Computed values

| Crystal | Symmetry | Theory | Remark | Energy of formation [eV per atom] | measured |
|---|---|---|---|---|---|
| TlBiSSe | C2/m | DFT (PBE) | - | -0.4 | - |
| ZrGeSi4N8 | Pm | PET-OMat-S (machine-learned potential) | - | -0.9 | - |
| Hf2CN | R-3m | DFT (PBEsol) | doubtful: it includes the strain energy of another functional's geometry | -1.7 | - |
| L12 AlCu3 | Pm-3m | DFT (PBE) | - | -0.2 | AlCu3 (phase not stated): formation enthalpy = -16.8 kcal/mol (298 K) |